Relaxed structures from a DFT study of these cases:
- a Si vacancy with added 2 H near the interface of nitrided SiO2 on 4H-SiC(11-20)
- a Si vacancy near the interface of nitrided SiO2 on 4H-SiC(11-20)

They can include metastable forms and reference structures, such as a clean host or a free molecule. Learned potentials proposed many of the starting structures, and made any amorphous part.

A periodic cell (C68H6N12O60Si106, charge -2), relaxed in r2SCAN:
252
Lattice="10.6618 0 0 0 10.0772 0 0.2082 1.0451 27.3764" pbc="T T T"
Si 2.632 0.171 0.604
C 2.718 2.133 0.56
Si 0.942 2.883 0.641
Si 8.011 0.404 0.732
Si 9.946 5.388 0.688
Si 6.193 7.819 0.712
C 6.298 9.693 0.697
Si 6.262 2.856 0.786
N 0.872 4.647 0.848
Si 4.583 5.289 0.781
Si 0.933 7.842 0.774
N 1.001 9.607 0.844
N 7.849 2.155 0.903
N 6.208 4.609 0.891
N 4.617 7.042 0.897
N 10.005 7.14 0.891
C 0.036 2.13 2.129
C 8.929 4.671 2.12
C 7.201 7.174 2.14
C 3.615 9.662 2.123
Si 0.072 0.241 2.175
Si 5.372 0.266 2.203
C 5.342 2.15 2.241
Si 3.578 2.748 2.208
Si 8.905 2.78 2.181
C 3.578 4.645 2.216
Si 1.814 5.275 2.208
Si 7.159 5.287 2.2
C 1.871 7.156 2.215
Si 3.642 7.755 2.21
Si 8.976 7.802 2.183
C 8.958 9.704 2.153
Si 2.715 0.222 3.718
Si 8.065 0.252 3.742
C 2.688 2.122 3.723
C 8.059 2.155 3.747
Si 0.912 2.756 3.73
C 0.929 4.649 3.744
Si 9.816 5.287 3.735
C 9.826 7.189 3.742
Si 6.295 7.803 3.732
C 0.934 9.691 3.735
C 6.281 9.696 3.721
Si 6.265 2.772 3.769
C 6.28 4.665 3.753
Si 4.49 5.278 3.768
C 4.513 7.179 3.758
Si 0.953 7.797 3.759
Si 0.055 0.243 5.291
Si 5.39 0.245 5.279
C 0.044 2.138 5.271
C 5.376 2.14 5.283
Si 3.595 2.756 5.283
Si 8.932 2.767 5.299
C 3.598 4.645 5.285
C 8.933 4.656 5.27
Si 1.821 5.277 5.293
Si 7.158 5.289 5.298
C 1.837 7.175 5.28
C 7.172 7.182 5.255
Si 3.616 7.8 5.295
Si 8.945 7.804 5.292
C 3.609 9.69 5.258
C 8.941 9.694 5.274
C 2.71 2.136 6.815
C 8.043 2.143 6.826
Si 0.934 2.762 6.827
Si 6.265 2.768 6.834
C 0.934 4.65 6.819
C 6.27 4.656 6.821
Si 4.494 5.282 6.834
Si 9.822 5.288 6.832
C 4.502 7.178 6.814
C 9.832 7.181 6.814
Si 0.946 7.799 6.83
Si 6.28 7.804 6.809
C 0.943 9.69 6.821
C 6.273 9.694 6.801
Si 2.719 10.319 6.823
Si 8.05 10.324 6.831
C 5.376 2.138 8.349
C 1.847 7.177 8.341
C 7.158 7.189 8.31
C 10.707 2.138 8.353
Si 3.604 2.763 8.371
Si 8.929 2.769 8.383
C 3.601 4.65 8.355
C 8.931 4.657 8.358
Si 1.827 5.283 8.368
Si 7.154 5.303 8.379
Si 3.622 7.798 8.371
Si 8.936 7.797 8.373
C 3.609 9.69 8.351
C 8.939 9.692 8.357
Si 5.39 10.319 8.36
Si 10.713 10.32 8.381
C 2.708 2.135 9.902
C 8.039 2.142 9.91
Si 0.929 2.759 9.909
Si 6.262 2.78 9.899
C 0.931 4.646 9.889
C 6.264 4.65 9.892
Si 4.502 5.284 9.906
Si 9.811 5.297 9.918
C 4.509 7.178 9.893
C 9.859 7.186 9.877
Si 0.951 7.796 9.889
Si 6.312 7.785 9.929
C 0.948 9.688 9.913
C 6.276 9.693 9.874
Si 2.721 10.316 9.912
Si 8.05 10.321 9.917
C 7.247 7.135 11.292
C 10.705 2.127 11.434
C 5.377 2.169 11.418
C 3.607 4.648 11.424
C 8.925 4.638 11.448
Si 1.828 5.273 11.428
Si 7.152 5.352 11.445
C 1.838 7.178 11.402
Si 3.621 7.793 11.441
Si 8.91 7.783 11.44
C 3.612 9.697 11.445
C 8.938 9.697 11.444
Si 5.4 10.345 11.408
Si 3.593 2.77 11.451
Si 8.92 2.764 11.473
Si 10.708 10.304 11.476
C 2.664 2.142 13.029
C 8.032 2.153 13.046
Si 0.89 2.725 13.005
Si 6.258 2.815 12.987
C 0.928 4.629 12.967
C 6.268 4.69 13.022
Si 4.48 5.277 12.994
Si 9.831 5.294 12.963
C 4.445 7.131 12.999
C 9.871 7.175 12.956
H 5.51 7.367 12.954
Si 0.968 7.78 12.97
C 6.29 9.855 12.951
Si 2.705 10.332 12.998
Si 8.081 10.318 13.024
H 6.312 8.77 13.066
C 0.953 9.673 13.07
N 1.992 7.107 14.24
N 10.588 1.998 14.319
N 5.213 2.184 14.265
N 3.48 4.619 14.313
Si 1.881 5.37 14.401
N 9.011 9.585 14.358
Si 5.34 10.509 14.373
Si 9.011 2.786 14.537
Si 3.632 2.883 14.458
Si 7.253 5.45 14.501
Si 3.578 7.817 14.468
Si 8.892 7.779 14.481
C 3.656 9.691 14.479
Si 10.587 10.322 14.546
C 9.026 4.662 14.555
N 7.379 7.104 14.554
H 3.131 10.043 15.377
O 6.326 10.176 15.604
O 0.959 5.103 15.739
O 9.84 7.144 15.733
H 8.441 2.267 15.804
O 6.461 4.774 15.79
Si 10.023 5.522 15.887
O 4.128 7.313 15.921
O 3.128 2.506 15.994
O 0.456 9.91 16.081
O 4.157 4.662 17.144
Si 5.757 4.996 17.19
Si 6.407 9.993 17.161
Si 3.332 3.305 17.397
O 9.565 5.073 17.399
Si 4.665 7.552 17.409
O 5.178 9.068 17.645
O 7.806 9.337 17.579
O 5.862 6.515 17.73
Si 0.546 9.954 17.696
O 6.418 1.357 17.858
O 1.907 3.572 18.094
O 0.408 1.418 18.154
O 6.394 3.974 18.279
O 1.97 9.403 18.253
O 4.206 2.474 18.505
O 3.479 7.309 18.499
O 10.103 9.14 18.591
Si 5.811 2.544 18.727
Si 0.949 2.655 19.009
Si 9.891 5.021 18.962
Si 8.544 9.283 18.998
O 0.458 6.032 19.322
Si 2.77 8.492 19.324
O 10.328 3.536 19.446
O 7.905 8.029 19.801
O 8.643 5.489 19.907
O 8.272 10.582 19.953
O 3.939 9.336 20.062
O 1.814 2.162 20.289
O 6.278 2.325 20.255
O 1.812 7.902 20.504
Si 0.681 6.785 20.734
Si 8.454 6.863 20.756
Si 7.204 1.201 20.955
O 9.92 7.396 21.236
Si 4.563 9.782 21.471
O 6.15 10.141 21.472
Si 2.354 1.833 21.751
O 3.747 1.037 21.868
O 1.055 5.715 21.908
O 7.484 6.626 22.027
O 8.06 1.959 22.119
O 1.177 0.974 22.479
O 4.304 8.581 22.529
O 2.648 3.165 22.634
O 9.692 4.116 22.643
O 7.012 4.221 22.935
Si 8.334 3.275 23.027
Si 0.189 5.159 23.159
Si 6.853 5.8 23.28
O 5.314 6.308 23.544
Si 4.943 7.884 23.832
O 10.183 6.367 23.973
O 6.396 8.536 24.049
Si 1.026 10.843 24.073
Si 2.316 3.392 24.2
O 1.204 4.545 24.25
O 10.138 10.718 24.442
O 1.915 9.587 24.523
O 8.592 2.79 24.561
O 7.694 5.987 24.663
O 1.647 2.059 24.826
O 8.887 8.262 25.043
O 7.562 10.527 25.001
O 3.604 3.747 25.09
Si 9.1 6.662 25.116
O 4.01 8.222 25.127
Si 8.896 1.337 25.193
Si 7.431 8.939 25.194
Si 2.855 9.172 25.773
Si 4.04 3.995 26.626
O 9.537 6.127 26.577
O 6.899 8.407 26.614
O 3.395 10.493 26.61
O 9.164 1.321 26.777
O 5.594 3.478 26.826
H 0.412 3.621 26.778
O 4.11 5.625 26.84
O 1.886 8.369 26.79
H 5.968 11.086 27.184

A periodic cell (C68H6N12O60Si106, net moment 2 μB), relaxed in r2SCAN:
252
Lattice="10.6618 0 0 0 10.0772 0 0.2082 1.0451 27.3764" pbc="T T T"
Si 2.632 0.173 0.594
C 2.721 2.135 0.558
Si 0.945 2.885 0.632
Si 8.013 0.406 0.723
Si 9.947 5.39 0.679
Si 6.194 7.821 0.707
C 6.3 9.694 0.697
Si 6.265 2.858 0.778
N 0.873 4.648 0.849
Si 4.585 5.291 0.773
Si 0.931 7.846 0.769
N 1.002 9.609 0.846
N 7.85 2.156 0.905
N 6.209 4.611 0.893
N 4.62 7.043 0.902
N 10.006 7.141 0.896
C 0.038 2.133 2.129
C 8.931 4.673 2.121
C 7.201 7.177 2.148
C 3.615 9.664 2.124
Si 0.072 0.244 2.167
Si 5.372 0.269 2.195
C 5.344 2.152 2.241
Si 3.579 2.75 2.198
Si 8.909 2.782 2.173
C 3.579 4.647 2.215
Si 1.816 5.278 2.2
Si 7.161 5.29 2.194
C 1.87 7.159 2.217
Si 3.642 7.758 2.204
Si 8.976 7.804 2.177
C 8.959 9.706 2.154
Si 2.716 0.224 3.706
Si 8.066 0.254 3.732
C 2.691 2.124 3.723
C 8.061 2.157 3.747
Si 0.915 2.758 3.719
C 0.931 4.65 3.744
Si 9.818 5.289 3.724
C 9.826 7.19 3.747
Si 6.294 7.804 3.728
C 0.935 9.693 3.736
C 6.282 9.697 3.724
Si 6.268 2.773 3.759
C 6.282 4.667 3.755
Si 4.491 5.28 3.758
C 4.513 7.181 3.761
Si 0.953 7.8 3.751
Si 0.057 0.246 5.279
Si 5.39 0.246 5.267
C 0.047 2.139 5.272
C 5.378 2.141 5.285
Si 3.596 2.757 5.271
Si 8.935 2.767 5.287
C 3.601 4.647 5.286
C 8.936 4.657 5.272
Si 1.823 5.279 5.282
Si 7.161 5.289 5.287
C 1.837 7.177 5.284
C 7.172 7.183 5.27
Si 3.615 7.803 5.285
Si 8.946 7.806 5.283
C 3.61 9.692 5.259
C 8.941 9.695 5.276
C 2.713 2.14 6.816
C 8.045 2.143 6.827
Si 0.937 2.763 6.814
Si 6.268 2.768 6.82
C 0.938 4.652 6.821
C 6.272 4.656 6.824
Si 4.494 5.283 6.821
Si 9.826 5.286 6.816
C 4.5 7.18 6.821
C 9.831 7.181 6.82
Si 0.946 7.803 6.818
Si 6.275 7.807 6.804
C 0.943 9.692 6.823
C 6.274 9.694 6.806
Si 2.718 10.323 6.809
Si 8.052 10.326 6.818
C 1.838 7.179 8.348
C 7.165 7.183 8.336
Si 5.385 10.327 8.34
C 5.378 2.141 8.351
C 10.711 2.139 8.356
Si 3.603 2.766 8.36
Si 8.934 2.764 8.368
C 3.606 4.655 8.357
C 8.936 4.654 8.358
Si 1.829 5.284 8.356
Si 7.161 5.289 8.36
Si 3.612 7.806 8.356
Si 8.942 7.803 8.358
C 3.607 9.695 8.351
C 8.94 9.692 8.36
Si 10.716 10.323 8.368
C 2.71 2.143 9.906
C 8.042 2.139 9.914
Si 0.932 2.76 9.899
Si 6.264 2.771 9.885
C 0.939 4.649 9.892
C 6.271 4.65 9.893
Si 4.499 5.287 9.894
Si 9.824 5.28 9.9
C 4.504 7.185 9.897
C 9.846 7.176 9.886
Si 0.956 7.802 9.884
Si 6.271 7.817 9.879
C 0.946 9.691 9.916
C 6.274 9.699 9.875
Si 2.719 10.326 9.898
Si 8.055 10.322 9.905
C 7.288 7.108 11.25
C 10.713 2.131 11.44
C 5.373 2.181 11.418
Si 3.588 2.781 11.448
C 8.937 4.632 11.449
C 3.618 4.665 11.429
Si 1.835 5.277 11.422
Si 7.161 5.27 11.437
C 1.841 7.184 11.407
Si 3.616 7.812 11.433
Si 8.984 7.812 11.443
C 3.605 9.709 11.443
C 8.948 9.696 11.449
Si 5.381 10.351 11.386
Si 8.929 2.745 11.464
Si 10.726 10.314 11.474
H 5.524 7.513 12.925
C 6.288 9.963 12.932
C 2.675 2.159 13.035
Si 0.9 2.732 13.006
Si 6.254 2.782 12.989
C 0.94 4.635 12.972
C 6.28 4.685 13.024
Si 4.487 5.3 12.988
Si 9.852 5.283 12.959
C 4.483 7.174 12.988
C 9.893 7.17 12.966
Si 1.003 7.792 12.973
Si 8.096 10.291 13.023
Si 2.71 10.352 12.996
C 8.034 2.14 13.052
C 0.959 9.683 13.076
N 2.018 7.114 14.245
N 10.594 2.012 14.325
N 5.226 2.194 14.296
N 3.502 4.642 14.308
Si 1.898 5.376 14.406
N 9.033 9.582 14.369
Si 5.332 10.512 14.393
Si 9.014 2.773 14.546
Si 3.636 2.9 14.474
Si 7.264 5.355 14.501
N 7.452 7.087 14.508
Si 3.592 7.843 14.47
Si 9.018 7.818 14.483
C 3.649 9.71 14.478
C 9.027 4.674 14.558
Si 10.621 10.341 14.568
H 6.663 7.646 14.803
H 3.128 10.06 15.38
O 6.327 10.06 15.581
O 0.967 5.107 15.735
O 9.842 7.133 15.747
H 8.438 2.274 15.815
O 6.434 4.857 15.804
Si 10.04 5.505 15.922
O 4.234 7.347 15.885
O 3.117 2.536 15.993
O 0.47 9.909 16.083
O 4.139 4.684 17.142
Si 5.729 5.026 17.228
Si 6.399 10.006 17.168
Si 3.317 3.32 17.416
O 9.557 5.061 17.405
Si 4.649 7.588 17.429
O 7.788 9.336 17.581
O 5.851 6.55 17.745
O 5.155 9.106 17.659
Si 0.544 9.97 17.717
O 6.41 1.413 17.75
O 0.387 1.438 18.132
O 1.89 3.578 18.098
O 6.391 3.99 18.269
O 1.968 9.437 18.271
O 3.425 7.326 18.447
O 4.208 2.483 18.494
O 10.09 9.136 18.567
Si 5.815 2.548 18.709
Si 0.936 2.655 19.023
Si 9.876 5.017 18.988
Si 8.537 9.274 19.006
O 0.44 6.033 19.318
Si 2.752 8.497 19.338
O 10.309 3.53 19.45
O 7.893 8.015 19.787
O 8.616 5.487 19.903
O 8.267 10.58 19.939
O 3.954 9.291 20.065
O 6.287 2.296 20.217
O 1.807 2.146 20.281
O 1.792 7.899 20.497
Si 0.664 6.779 20.742
Si 8.434 6.859 20.767
Si 7.205 1.188 20.961
O 9.903 7.396 21.229
Si 4.565 9.765 21.479
O 6.152 10.127 21.464
O 3.749 1.029 21.834
Si 2.353 1.821 21.751
O 1.042 5.704 21.899
O 7.463 6.624 22.029
O 8.054 1.957 22.11
O 1.18 0.958 22.474
O 4.299 8.576 22.541
O 2.65 3.155 22.625
O 9.686 4.109 22.635
O 7.006 4.215 22.93
Si 8.328 3.272 23.028
Si 0.183 5.147 23.16
Si 6.841 5.791 23.288
O 5.304 6.299 23.554
Si 4.941 7.875 23.844
O 10.179 6.358 23.969
O 6.394 8.526 24.054
Si 1.026 10.833 24.071
Si 2.318 3.383 24.193
O 1.203 4.534 24.244
O 10.137 10.713 24.437
O 1.914 9.577 24.522
O 8.589 2.784 24.558
O 7.691 5.978 24.664
O 1.653 2.05 24.82
O 8.888 8.256 25.042
O 7.562 10.521 25.008
O 3.604 3.743 25.084
Si 9.098 6.656 25.111
O 4.012 8.215 25.139
Si 8.896 1.331 25.189
Si 7.433 8.932 25.194
Si 2.854 9.167 25.771
Si 4.043 3.996 26.615
O 9.536 6.123 26.577
O 6.908 8.4 26.62
O 3.394 10.49 26.612
O 9.168 1.321 26.776
O 5.596 3.478 26.825
H 0.409 3.62 26.774
O 4.111 5.624 26.839
O 1.888 8.367 26.795
H 5.969 11.086 27.182

A periodic cell (C68H6N12O60Si106, charge -1, net moment 1 μB), relaxed in r2SCAN:
252
Lattice="10.6618 0 0 0 10.0772 0 0.2082 1.0451 27.3764" pbc="T T T"
Si 2.632 0.17 0.599
C 2.72 2.132 0.56
Si 0.944 2.882 0.637
Si 8.013 0.402 0.728
Si 9.947 5.387 0.683
Si 6.194 7.817 0.711
C 6.299 9.691 0.699
Si 6.263 2.854 0.783
N 0.873 4.645 0.849
Si 4.584 5.287 0.778
Si 0.933 7.842 0.771
N 1.002 9.606 0.846
N 7.849 2.153 0.906
N 6.208 4.607 0.894
N 4.619 7.04 0.902
N 10.006 7.138 0.895
C 0.037 2.129 2.13
C 8.93 4.669 2.121
C 7.201 7.173 2.148
C 3.615 9.66 2.125
Si 0.072 0.239 2.171
Si 5.372 0.265 2.2
C 5.343 2.148 2.242
Si 3.578 2.746 2.203
Si 8.907 2.779 2.177
C 3.579 4.643 2.217
Si 1.815 5.274 2.204
Si 7.16 5.285 2.198
C 1.871 7.155 2.217
Si 3.642 7.754 2.208
Si 8.976 7.8 2.181
C 8.958 9.702 2.155
Si 2.715 0.22 3.712
Si 8.065 0.25 3.737
C 2.689 2.119 3.723
C 8.059 2.153 3.748
Si 0.913 2.753 3.724
C 0.93 4.646 3.745
Si 9.817 5.284 3.729
C 9.826 7.186 3.746
Si 6.294 7.8 3.733
C 0.934 9.688 3.737
C 6.282 9.693 3.725
Si 6.266 2.769 3.765
C 6.281 4.662 3.755
Si 4.49 5.276 3.763
C 4.513 7.177 3.762
Si 0.953 7.795 3.756
Si 0.056 0.241 5.286
Si 5.39 0.241 5.274
C 0.045 2.135 5.272
C 5.377 2.137 5.285
Si 3.595 2.752 5.278
Si 8.934 2.763 5.293
C 3.599 4.642 5.286
C 8.934 4.653 5.271
Si 1.821 5.274 5.288
Si 7.159 5.285 5.293
C 1.836 7.172 5.284
C 7.171 7.179 5.269
Si 3.615 7.798 5.291
Si 8.946 7.802 5.288
C 3.609 9.687 5.26
C 8.941 9.691 5.276
C 2.711 2.134 6.816
C 8.044 2.14 6.827
Si 0.935 2.758 6.821
Si 6.266 2.763 6.827
C 0.936 4.647 6.82
C 6.27 4.652 6.823
Si 4.492 5.278 6.829
Si 9.824 5.283 6.823
C 4.499 7.174 6.821
C 9.831 7.177 6.819
Si 0.946 7.798 6.825
Si 6.275 7.802 6.811
C 0.942 9.687 6.823
C 6.273 9.69 6.807
Si 2.718 10.317 6.817
Si 8.051 10.322 6.825
C 1.838 7.174 8.347
C 7.163 7.18 8.334
C 5.376 2.137 8.35
C 10.709 2.135 8.355
Si 3.601 2.76 8.367
Si 8.931 2.761 8.376
C 3.602 4.649 8.357
C 8.933 4.651 8.357
Si 1.826 5.278 8.363
Si 7.158 5.285 8.368
Si 3.612 7.798 8.365
Si 8.941 7.799 8.365
C 3.607 9.688 8.353
C 8.939 9.689 8.359
Si 5.385 10.322 8.352
Si 10.716 10.318 8.376
C 2.708 2.133 9.904
C 8.041 2.137 9.912
Si 0.93 2.755 9.906
Si 6.262 2.767 9.894
C 0.933 4.644 9.89
C 6.269 4.646 9.891
Si 4.497 5.278 9.902
Si 9.818 5.281 9.909
C 4.504 7.177 9.896
C 9.845 7.177 9.882
Si 0.953 7.796 9.891
Si 6.272 7.812 9.888
C 0.945 9.685 9.917
C 6.274 9.696 9.879
Si 2.72 10.316 9.91
Si 8.055 10.319 9.912
C 7.287 7.106 11.25
C 10.708 2.128 11.437
C 5.376 2.166 11.418
C 3.607 4.646 11.423
C 8.93 4.634 11.447
Si 1.828 5.27 11.428
C 1.842 7.177 11.403
Si 3.618 7.798 11.442
C 3.611 9.698 11.447
C 8.941 9.699 11.449
Si 5.393 10.348 11.411
Si 3.589 2.767 11.452
Si 8.925 2.752 11.473
Si 7.151 5.273 11.451
Si 8.981 7.808 11.455
Si 10.719 10.309 11.481
C 6.293 9.853 12.949
C 2.668 2.144 13.033
C 8.033 2.153 13.046
Si 0.893 2.724 13.011
Si 6.255 2.8 12.987
C 0.932 4.628 12.969
C 6.261 4.682 13.014
Si 4.468 5.274 12.992
Si 9.84 5.291 12.968
C 4.45 7.13 12.992
C 9.899 7.174 12.955
H 5.513 7.37 12.996
Si 0.99 7.786 12.975
Si 2.709 10.336 13.004
Si 8.083 10.324 13.031
H 6.307 8.774 13.111
C 0.958 9.676 13.074
N 2.003 7.109 14.243
N 10.588 2.001 14.321
N 5.217 2.186 14.268
N 3.481 4.62 14.312
Si 1.881 5.373 14.408
N 7.384 7.111 14.393
N 9.018 9.586 14.353
Si 5.345 10.51 14.382
Si 9.011 2.786 14.543
Si 3.633 2.883 14.469
Si 7.258 5.45 14.474
Si 3.587 7.819 14.475
Si 8.904 7.79 14.46
C 3.662 9.692 14.48
C 9.022 4.665 14.553
Si 10.595 10.325 14.558
H 3.139 10.041 15.381
O 6.339 10.162 15.597
O 0.948 5.119 15.737
O 9.789 7.141 15.734
H 8.434 2.268 15.806
O 6.459 4.839 15.778
Si 10.01 5.521 15.899
O 4.155 7.312 15.912
O 3.132 2.511 15.998
O 0.459 9.906 16.081
O 4.161 4.668 17.129
Si 5.756 5.014 17.19
Si 6.406 10 17.165
Si 3.336 3.313 17.407
O 9.555 5.074 17.402
Si 4.659 7.565 17.416
O 5.165 9.084 17.633
O 7.798 9.332 17.582
O 5.86 6.531 17.737
Si 0.546 9.962 17.705
O 6.418 1.373 17.834
O 0.406 1.431 18.138
O 1.908 3.579 18.092
O 6.407 3.98 18.252
O 1.969 9.416 18.259
O 4.215 2.488 18.508
O 3.462 7.316 18.483
O 10.098 9.145 18.584
Si 5.823 2.555 18.722
Si 0.947 2.66 19.009
Si 9.884 5.025 18.972
Si 8.541 9.284 19.004
O 0.45 6.037 19.32
Si 2.765 8.496 19.33
O 10.324 3.538 19.442
O 7.902 8.03 19.802
O 8.633 5.492 19.909
O 8.272 10.589 19.947
O 3.948 9.325 20.06
O 6.295 2.336 20.243
O 1.811 2.159 20.283
O 1.807 7.904 20.503
Si 0.676 6.786 20.738
Si 8.448 6.866 20.763
Si 7.208 1.207 20.957
O 9.916 7.399 21.236
Si 4.565 9.783 21.471
O 6.15 10.148 21.464
Si 2.351 1.831 21.748
O 3.746 1.039 21.854
O 1.051 5.713 21.905
O 7.479 6.629 22.032
O 8.062 1.96 22.121
O 1.176 0.971 22.475
O 4.307 8.585 22.532
O 2.646 3.165 22.629
O 9.692 4.115 22.644
O 7.011 4.22 22.937
Si 8.334 3.276 23.031
Si 0.189 5.158 23.16
Si 6.849 5.799 23.284
O 5.311 6.308 23.548
Si 4.944 7.884 23.834
O 10.183 6.367 23.973
O 6.396 8.535 24.054
Si 1.024 10.841 24.07
Si 2.315 3.39 24.195
O 1.206 4.546 24.25
O 10.136 10.716 24.44
O 1.912 9.585 24.523
O 8.591 2.79 24.564
O 7.692 5.986 24.666
O 1.647 2.058 24.823
O 8.889 8.262 25.047
O 7.562 10.527 25.012
O 3.604 3.743 25.087
Si 9.1 6.661 25.114
O 4.011 8.221 25.13
Si 8.897 1.336 25.192
Si 7.433 8.937 25.196
Si 2.853 9.17 25.769
Si 4.042 3.993 26.62
O 9.536 6.124 26.578
O 6.905 8.401 26.619
O 3.394 10.491 26.611
O 9.169 1.32 26.779
O 5.595 3.475 26.827
H 0.41 3.618 26.777
O 4.111 5.622 26.841
O 1.888 8.367 26.792
H 5.969 11.083 27.185
